Computed values

Calculations on the band of the antisymmetric C-H stretch of CH3 bonded to N (the lower in wavenumber of 2 such; one mode per cell) at the reacting site after the step SiMe3(NMe2) → SiMe3* + NMe2* on pristine m-ZrO2(-111) surface (in-plane cell area of 1.3 nm²) with r2SCAN+rVV10 (remark: the product may have lower forms) yield a mean bond length ⟨r⟩ of the stretching bonds of 1.100 Å and a Cartesian interatomic force constant along the bond of 27.8 eV/Å².